Calculated properties

DFT (r2SCAN) predicts that the potassium silver palladium fluoride KAgPd₂F₈ (P2/m, #10) has a F 2p orbital occupancy per atom of 5.6 and a F 2p-band center vs. VBM (occupied states) of -3.88 eV.